a film of P$\bar{3}$m1 Hf$_{2}$N$_{2}$S(0001) on P$\bar{3}$m1 BaMg$_{2}$Sb$_{2}$(0001) was studied in r2SCAN+rVV10, where its work of separation equals 0.79 J/m^2, its minimum interfacial distance equals 2.14 Å and its interface dipole (ID) equals 0.44 eV.
Pbcn W2C(010) on Im-3m Nb(110) was studied in r2SCAN+rVV10, where its work of separation equals 5.43 J/m^2, its minimum interfacial distance equals 2.21 Å and its contact potential equals 0.08 eV.